r2SCAN, with a core hole gives CuV2O6 (copper(II) metavanadate) [P-1] (element: O) an average O 1s binding energy (core-hole method) of 528.45 eV and a site-to-site spread in O 1s binding energy (max − min) of 0.09 eV.